Calculated properties

Crystal, Case, Theory, Remark, Thermodynamic charge transition level ε(-1/-2) referenced to the InAs valence band maximum [eV]
near-interface V_As plus H for Al2O3 on In-terminated InAs(001), "2.0 Å into the InAs from interface 1, the upper cation-terminated (001) face of InAs against Al2O3", TASK, one site in one model; one charge is only metastable; the passivant doesn't stay bonded at the defect; includes a wider rearrangement of the stack; its depth differs with its charge; the same calculation in HSE06 missed its lab check, -0.34